Simulation summary

Q: What does optB88-vdW//r²SCAN+rVV10 give for the reaction O-[C3H9Si]* + Ru(dmpd)2 → O-Ru(dmpd)* + [C3H9Si]dmpd (Ru(dmpd)2 = bis(2,4-dimethylpentadienyl)ruthenium) at a full inhibitor layer of (dimethylamino)trimethylsilane (bound by SiMe3(NMe2) + H* → SiC3H9* + C2H7N; 0.7 per nm²) on methylated a-SiO2 representing SiOCH, with surface densities of 2.8 nm⁻² for Si-CH3 and 1.4 nm⁻² for OH (1.45 nm² surface unit cell) (remark: not checked against measurements; from a constrained structure, not a true saddle; one patch of a glass that a learned potential made; the slab may have a lower form)?
A: The ΔE_TS (vs. separated reactants) is 2.04 eV and the reaction barrier from the adsorbed state is 2.94 eV.

Task: estimate the r²SCAN+rVV10 result for the reaction [C2H5O]* + Ru(dmbd)(CO)3 → [C2H5O]Ru(dmbd)(CO)2* + CO (Ru(dmbd)(CO)3 = tricarbonyl(2,3-dimethylbutadiene)ruthenium) at a full inhibitor layer of ethanol (bound by EtOH → C2H5O* + ½ H2; 5.7 per nm²) on clean Ru(0001) (1.57 nm² surface unit cell) (remark: not checked against measurements; a spectator ligand has slipped on or left its metal; an unconfirmed saddle).
Answer: ΔE_TS (vs. separated reactants) 1.42 eV and reaction barrier from the adsorbed state 1.91 eV

Q: What does rev-vdW-DF2//r²SCAN+rVV10 give for the reaction N-H* + HfCp(NMe2)3 → N-Hf(C5H5)(NMe2)2* + HNMe2 (HfCp(NMe2)3 = (cyclopentadienyl)tris(dimethylamido)hafnium) at a full inhibitor layer of benzotriazole (bound by benzotriazole + NH2* → C6H4N3* + NH3; 3.4 per nm²) on amorphous Si3N4 with 4.3 NH2 and 4.3 NH per 100 Å² of surface (1.16 nm² surface unit cell) (remark: not checked against measurements; from a constrained structure, not a true saddle; its edge-sharing tetrahedra may be unusually reactive; one patch of a glass that a learned potential made; the slab has a lower form)?
A: The ΔE_TS (vs. separated reactants) is 5.05 eV, the reaction barrier from the adsorbed state is 5.73 eV and the shift of the transition-state energy by the inhibitor, inhibited less uninhibited surface, each at its best site is 5.35 eV.